Computed values

Task: estimate the RPBE on rescaled PBEsol geometries result for the (3 1̄ 1) free surface of cubic TiN [Fm3̄m] (unreconstructed, vicinal to (100), second lowest-energy edge termination in PBEsol at midway chemical potentials, whose least coordinated atom is Ti with 3 neighbours, with 0.5 fewer N atoms per period than the crystal and its terraces would have) (remark: not checked against measurements).
Answer: WF 3.2 eV

Q: What does RPBE on r2SCAN+rVV10 geometries give for Bi single atom on freestanding graphene with a one-hexagon pore whose 6 edge atoms are singly passivated by F (remark: the same calculation in r2SCAN+rVV10 missed its lab check; a lower state that displaces an atom of the sheet isn't counted; a site away from the opening is lower)?
A: The Eb at the lowest-energy site, relative to the free atom (positive = bound) is -0.05 eV and the ΔE_min (ref. adatom on pristine sheet) is -0.06 eV.